LDA predicts that a 4-layer stack of GaS in AbbA CaaC AccA CbbC stacking (sites lettered from the bottom, anions in capitals) (remark: not checked against measurements) has a V_2 − V_1 (mean electrostatic potential at each layer's atoms, layers numbered from the bottom) of 30.1 mV, a V_3 − V_2 (mean electrostatic potential at each layer's atoms, layers numbered from the bottom) of 0.0 mV and a V_4 − V_3 (mean electrostatic potential at each layer's atoms, layers numbered from the bottom) of -30.1 mV.
rev-vdW-DF2 predicts that a 3-layer stack of α-In2Se3-type In2S3 (fourfold side down) in AbBcA BaAcB AbBcA stacking (sites lettered from the bottom, anions in capitals) (remark: not checked against measurements; rough, as the gap is nearly or fully closed) has a V_2 − V_1 (mean electrostatic potential at each layer's atoms, layers numbered from the bottom) of -743.3 mV and a V_3 − V_2 (mean electrostatic potential at each layer's atoms, layers numbered from the bottom) of -714.2 mV.